Computed values

transition-state theory on rev-vdW-DF2 with r2SCAN+rVV10's prefactor gives a single cobalt adatom on the silicon (100)-(2×1) surface with one chlorine atom bonded to every dimer atom (remark: the same calculation in r2SCAN+rVV10 missed its lab check on barriers; it lies within the top layers, so is no ordinary adatom; the saddle lies beneath the surface; functionals disagree on its spin) a rate per path of hopping in the easiest direction (25 °C) of 7.7e-07 s⁻¹, a rate per path of hopping in the easiest direction (100 °C) of 0.0045 s⁻¹, a rate per path of hopping in the easiest direction (250 °C) of 90 s⁻¹ and a rate per path of hopping in the easiest direction (400 °C) of 22000 s⁻¹.

RPBE ΔSCF on r2SCAN+rVV10 geometries gives a C atom (bonded to 2 H, N and C; one of 6 alike) of intact adsorbed Ta(NtBu)(NEt2)3 on bare C54-TiSi2(001) (coverage 0.64 per nm²) (remark: its lab check passed, but had no case like this; the thin slab distorts; the surface is metastable, as it has a lower form; partly dissociated, with a bond stretched by over 18%; at best metastable, as a reacted form is lower; a bond of the surface opens) a core-level C 1s binding energy (from the Fermi level, calibrated to one measured line) of 285.57 eV.

RPBE//r2SCAN+rVV10 predicts that the reaction Zn* + 2 F* + 2 THF(g) → Zn vacancy + ZnF2(THF)2(g) at a top Zn atom (originally bonded to 5 F) on ZnF<sub>2</sub> (110) surface (1.65 nm^2 surface supercell) (remark: not checked against measurements) has an overall reaction energy per atom removed of 1.16 eV.

r2SCAN on HSE06 geometries gives a Li–C defect pair (Li<sub>i</sub>–C<sub>O</sub>) in m-hafnium dioxide (charge 0, spin 1/2, on the O site with 4 Hf at a mean 2.20 Å, about C1 symmetry, nucleus: O with 4 Hf at 2.16 to 2.28 Å, 2.64 Å from the atom with the most spin) (remark: in a test radical the isotropic part was over 25% off the all-electron value) an isotropic ¹⁷O hyperfine coupling a of -12.9 MHz and an axial ¹⁷O hyperfine coupling b (A∥ = a + 2b) of -5.57 MHz.

r2SCAN+rVV10 predicts that one Cs atom on a free-standing pristine PtS<sub>2</sub> monolayer with the octahedral 1T structure (adatom binding site, substrate supercell of 48 atoms) (remark: the spin state depends on the k-mesh) has a highest filled level relative to the vacuum (on the atom's side) of -3.24 eV and a lowest empty level relative to the vacuum (on the atom's side) of -2.98 eV.

r2SCAN ΔSCF gives a Zn atom (neighbours O at 1.97, 2.02 and 2.03 Å; H at 1.62 Å; nearest metal Zn at 2.72 Å; 1.62 Å from the defect) at an O vacancy with one H 2.8 Å away (charge -1; as H on metal; the missing O was bonded to 3 Ga; the metals nearest to the vacant site are Ga at 1.5 Å, Ga at 1.6 Å, Ga at 2.5 Å, Zn at 3.3 Å and Zn at 3.7 Å) in a-GaZnO (Ga:Zn = 1:2) (remark: not checked against measurements; a learned potential made the glass; metals trap two of the electrons, and in HSE06 such forms are almost never as stable as charge +1; without the cell's charged background, about 0.2 eV higher per unit of positive charge) a core-level Zn 2p binding-energy shift (relative to its element's mean in the defect-free film) of -0.27 eV.

r2SCAN ΔSCF on HSE06 geometries gives an O atom (bonded to 3 Hf at 2.03 to 2.12 Å; 2.8 Å from the defect's centre; 5.8 Å into the amorphous HfO2 from the other interface) at interstitial H (charge -1; 4.2 Å into the amorphous HfO2 from the interface) in a stack of amorphous HfO2 on amorphous Al2O3 (remark: atoms' shifts narrowly missed their lab check; one small model of the interface; includes a wider rearrangement of the stack) a core-level O 1s binding-energy shift (relative to the mean line inside the amorphous HfO2 without the defect) of -0.28 eV.

RPBE predicts that diffusion of the pair of substitutional O and a vacancy on N sites along the (10-12) twin boundary in WC-type TaN (remark: not checked against measurements) has a migration barrier (along [10-1-1]) of 4.47 eV.

HSE06 on r2SCAN geometries gives an O atom (bonded to 3 In and 1 Zn; 3.53 Å from the defect) at an O vacancy holding two H (charge 0; as two H on metals; the missing O was bonded to 2 In and 1 Ga; nearest metals In at 1.8 Å, In at 2.1 Å, Ga at 2.9 Å, In at 3.2 Å and In at 3.5 Å) in amorphous 10:1:1 indium-gallium-zinc oxide (remark: such values missed their lab check; a learned potential made the glass) a quadrupole coupling C_Q of ¹⁷O of -5.08 MHz.

LAK on r2SCAN geometries predicts that a Ga atom (with a share of the trapped electrons; neighbours O at 1.85, 1.90 and 1.92 Å; nearest metal Ga at 2.44 Å; 1.75 Å from the defect) at an O vacancy (charge 0; the missing O was bonded to 1 In and 2 Ga; nearest metals Ga at 1.6 Å, Ga at 1.8 Å, In at 2.5 Å, Ga at 3.0 Å and Zn at 3.2 Å) in amorphous 1:3:2 indium-gallium-zinc oxide (remark: such values missed their lab check; a learned potential made the glass; the sign means little, as η is near 1) has a quadrupole coupling C_Q of ⁷¹Ga of -21.0 MHz and a field-gradient asymmetry η of 0.91.

LDA gives a 0°-aligned GaSe bilayer with one layer shifting laterally from AbbA BccB to AbbA CaaC registry (+4% equibiaxial strain, bottom-up stacking notation, uppercase anions) (remark: not checked against measurements) an energy of a shear domain wall (Frenkel-Kontorova model) of 0.746 eV/nm, an energy of a tensile domain wall (Frenkel-Kontorova model) of 1.147 eV/nm and a width of a tensile domain wall (Frenkel-Kontorova model) of 5.43 nm.

HSE06 gives Li on the Be site (Li<sub>Be</sub>) in wurtzite beryllium monoxide (P6<sub>3</sub>mc) (net spin moment: 2 μB for charge +1, 1 μB for charge 0) (remark: such energies were too low in their lab check) a vertical emission energy if radiative (electron capture at charge +1) of 8.36 eV and a vertical photoionization energy (hole release from charge +1) of 1.20 eV.

r2SCAN+rVV10 gives the reaction Si-H + HCl → Si-Cl + H2 of one molecule with one Si-H bond in amorphous Si:H at 10 at.% H concentration (cell composition H<sub>12</sub>Si<sub>108</sub>) (single bond picked as typical, 1.49 Å, attacked Si with H/Si neighbour counts 2/2, leaving H with 1 Si neighbours) (remark: barely checked against measurements; a learned potential made the glass; some cells of the glass have a lower form; probably about 0.2 eV too low, to judge by coupled cluster on molecules) a transition-state energy (relative to the free gas and the empty glass) of 1.58 eV.

r2SCAN on HSE06 geometries predicts that an Y–La defect pair (Y<sub>Hf</sub>–La<sub>Hf</sub>) in ordered Hf<sub>0.5</sub>Zr<sub>0.5</sub>O<sub>2</sub> (Pc) (polar orthorhombic phase, Hf and Zr in alternate (001) planes, charge -1, spin 1/2, about C1 symmetry, nucleus: Y with 8 O at 2.15 to 2.94 Å, part of the defect, 2.22 Å from the atom with the most spin) (remark: this charge is never the stable one) has a net spin on the atom (in its Voronoi cell) of -0.006 electrons.

LC-ωPBE-D3(BJ)/SMD//B3LYP-D4 predicts that the aqueous oxidation of the Si-Si bond of SiF2-Si on an edge of a ten-atom cage cut from silicon and capped with H, as on a (100) face (a cluster model of silicon) by H2SO5 (3 further explicit waters, etchant at 1 mol/L, its parts already together, multistep oxidation) (remark: this method missed its lab check; the change with temperature is unreliable) has a log10 of the Eyring rate per bond in s⁻¹ (80 °C, 1 mol/L of preassociated etchant) of -3.0 and a log10 of the Eyring rate per bond in s⁻¹ (130 °C, 1 mol/L of preassociated etchant) of -2.3.

a mean-field microkinetic model on r2SCAN+rVV10//rev-vdW-DF2 (worse than guessing on published processes) predicts that thermal ALD of Ni2Al3 on Al-terminated Ni2Al3(10-11) from NiCp2, then Al(CH3)2Cl, then H2 (doses: 10 Pa for 2 s then 100 Pa for 10 s then 100 Pa for 10 s, with 5 s purges) (remark: this model missed its lab check; the model has no sink for the precursor's carbon, so any that stays limits growth; no growth of Ni2Al3; that may be false, as this functional puts deposition too far uphill) has a net Al growth per cycle (100 °C) of 0.00 atoms/nm² and a net Ni growth per cycle (100 °C) of 0.00 atoms/nm².

HSE06 predicts that a F–vacancy defect pair (F<sub>i</sub>–V<sub>In</sub>) in bixbyite indium sesquioxide (Ia-3) (In site with O coordination number 6 and average bond distance 2.19 Å, supercell moment 2 μB for charge 0, 1 μB for charge -1) (remark: the same atoms are lower as another defect; one charge is never the lowest (negative U); from an extrapolated curve; such barriers missed their lab check, and real ones can be far lower) has a Marcus capture barrier (electron capture at charge 0) of 0.15 eV.

HSE06 predicts that a C-vacancy complex (V<sub>Ge</sub>–C<sub>Ge</sub>) in diamond-cubic germanium (Fd-3m) (global-minimum configuration found for each charge state) has a lowest principal value of the elastic dipole (positive if it expands the crystal) (charge -2, Fermi level at the valence band top) of -22.5 eV, a middle principal value of the elastic dipole (positive if it expands the crystal) (charge -2, Fermi level at the valence band top) of -14.0 eV and a highest principal value of the elastic dipole (positive if it expands the crystal) (charge -2, Fermi level at the valence band top) of -6.8 eV.

r2SCAN predicts that H in an interstitial position adjacent to vanadium on the Si site in 4H-carborundum (P6<sub>3</sub>mc) (4H polytype, charge +2, on the Si site with 4 C at 1.88 to 1.89 Å, atom: V with 4 C at 1.89 to 2.06 Å, 1 H at 1.93 Å and 3 Si at 2.52 Å, part of the defect) has a Bader charge of V (ground state) of 1.54 e.

HISS predicts that a vacancy–F defect pair (V<sub>Zn</sub>–F<sub>O</sub>) in B4 zinc monoxide (net spin moment: 1 μB for charge 0, 0 μB for charge -1) (remark: such barriers missed their lab check, and real ones can be far lower) has a classical capture barrier from the configuration-coordinate curves (electron capture at charge 0) of 0.24 eV, a Marcus capture barrier (electron capture at charge 0) of 0.35 eV and a Marcus capture barrier (hole capture at charge -1) of 0.02 eV.

binary-encounter-Bethe (BEB) theory on G0W0 levels//ωB97X-D3(BJ) predicts that gaseous ZnH(OH) (name: hydrido(hydroxo)zinc) (remark: not checked against measurements) has a total electron-impact ionization cross section at 100 eV of 5.51 Å², a total electron-impact ionization cross section at 200 eV of 4.98 Å², a total electron-impact ionization cross section at 500 eV of 3.40 Å² and a total electron-impact ionization cross section at 1000 eV of 2.23 Å².

r2SCAN on r2SCAN+rVV10 geometries gives the reaction Si-H + HCl → Si-Cl + H2 of one molecule with one Si-H bond in silicon-rich amorphous SiN:H network in which H makes up 13% of the atoms (Si<sub>52</sub>N<sub>56</sub>H<sub>16</sub> cell) (for one typical Si–H bond of length 1.48 Å, with Si bound to 1 H and 3 N and the departing H bound to 1 Si) (remark: the same calculation in r2SCAN+rVV10 missed its lab check on reaction energies; the glass is a bond-switching model) a reaction energy (from the free gas and the empty glass, with the by-product removed to the gas, negative if favourable) of -0.64 eV.

ωB97M-V/SMD//B3LYP-D4 predicts that the aqueous cleavage of the Si-Si bond of SiF-Si at a corner of a ten-atom cage cut from silicon and capped with H, as on a (111) face (a cluster model of silicon) by acid hydrolysis with H3O⁺ (3 extra explicit H2O, [etchant] = 1 M, associative pathway) (remark: this method missed its lab check; a structure keeps a stray imaginary mode; probably too high, as the hydronium must stay beside the bond) has an electronic energy of the reactant complex relative to the separated reactants of -24.5 kJ/mol.

ωB97M-V//ωB97X-D3(BJ) gives the gas-phase silylation Mo((CH3)3CN)2Cl2 + Si2H6 → Mo((CH3)3CN)2(SiH3)Cl + SiH3Cl a Eckart tunneling factor at the highest transition state (100 °C) of 1, a Eckart tunneling factor at the highest transition state (200 °C) of 1, a Eckart tunneling factor at the highest transition state (300 °C) of 1 and a Eckart tunneling factor at the highest transition state (400 °C) of 1.

r2SCAN gives a Zn–Ca defect pair (Zn<sub>Al</sub>–Ca<sub>Al</sub>) in wurtzite aluminium nitride (P6<sub>3</sub>mc) (global-minimum configuration found for each charge state) (remark: the spin is unsure; not checked against measurements) a relaxation volume (charge +1, Fermi level at the valence band top) of 15.4 Å³, a relaxation volume (charge +1, Fermi level at the conduction band bottom) of 22.1 Å³, a slope of the formation energy with tensile biaxial strain in the (001) plane (charge +1, Fermi level at the valence band top) of -286 meV/%, a slope of the formation energy with tensile strain under uniaxial stress along [100] (charge +1, Fermi level at the valence band top, minimum over orientations) of -104 meV/% and a slope of the formation energy with tensile strain under uniaxial stress along [100] (charge +1, Fermi level at the valence band top, maximum over orientations) of -101 meV/%.

ωB97M-V//ωB97X-D3(BJ) gives the product complex of the gas-phase abstraction Hf(CH3O)4 + OH → Hf(CH3O)3(HCHO) + H2O (doublet) (remark: not checked against measurements) an enthalpy at 298 K relative to the separated reactants of -151.0 kJ/mol.

RPBE//rev-vdW-DF2 predicts that the reaction N2O* → NO* + N* on Ru(0001) precovered with 0.6 cymene per nm² (1.59 nm² cell, cymene: p-cymene) (remark: not checked against measurements) has a reaction energy (each species adsorbed separately) of -2.29 eV.

r2SCAN+rVV10 gives a Si atom (bonded to 2 F, and to O of the surface) of intact adsorbed SiF2 on SiO<sub>2</sub>(101) (α-cristobalite, OSiMe3: 2.4 nm⁻², OH: 2.4 nm⁻²) (0.61 nm⁻² coverage) (remark: one of several forms of this termination; at best metastable, as a reacted form is lower) a shortest bond length Si-F of 1.62 Å, a longest bond length Si-F of 1.64 Å, a bond length Si-O (to the surface) of 2.10 Å and a height above the adsorbate-free surface's top heavy atom of -1.6 Å.

BEEF-vdW on rescaled rev-vdW-DF2 geometries gives Sb in place of one Si atom in the top plane of the Mo/Si-terminated tetragonal MoSi2(110) surface (Sb relaxes off the site) (remark: the same calculation in rev-vdW-DF2 missed its lab check on pure metals) a substitution energy (Sb taken from gaseous SbH3 minus 3/2 H2, Si returned to solid Si) of -1.50 eV and a segregation energy (from the like site 4.5 Å deep, negative if this site is favored) of -2.36 eV.

r2SCAN+rVV10 gives (Na, Ta) co-substituted perovskite CaTiO<sub>3</sub> (2 Na on Ca sites and 2 Ta on Ti sites per 8 formula units) (one special quasirandom structure, stress-free, space group P1, pseudo-cubic axes ordered a ≤ b ≤ c) (remark: not checked against measurements; the perovskite cell's tilts and polarity may come from its cation order; the cell is polar, so this may be a frozen ferroelectric's response; includes local shifts around the defects) an ionic polarization from formal charges of 14.2 μC/cm².

LAK ΔSCF on r2SCAN geometries predicts that an In atom (with a share of the trapped electrons; neighbours O at 2.11, 2.17 and 2.19 Å; nearest metal In at 2.80 Å; 3.25 Å from the defect) at interstitial H (charge -1; as a hydroxyl; nearest metals In at 2.6 Å, In at 2.6 Å, In at 3.0 Å, In at 3.0 Å and Ga at 3.2 Å) in a-InGaO (In:Ga = 3:1) (remark: not checked against measurements; a learned potential made the glass; it may ionize in a larger cell; metals trap two of the electrons, and in HSE06 such forms are almost never as stable as charge +1; includes a lasting rearrangement of the glass; without the cell's charged background, about 0.2 eV higher per unit of positive charge) has a core-level In 3d binding-energy shift (relative to its element's mean in the defect-free film) of -0.50 eV.

r2SCAN predicts that a vacancy–Ca defect pair (V<sub>O</sub>–Ca<sub>Ga</sub>) in β-gallia (C2/m) (with the O site 3-coordinated by Ga (⟨d⟩ = 1.91 Å) and the Ga site 6-coordinated by O (⟨d⟩ = 2.00 Å), net spin moment 1 μ_B at q = +2, 0 μ_B at q = +1, q = +2 metastable) (remark: one charge would lose its carrier to a band) has a mass-weighted displacement ΔQ between the charge states (+2/+1) of 0.82 amu^½ Å and a largest displacement of an atom between the charge states (+2/+1) of 0.05 Å.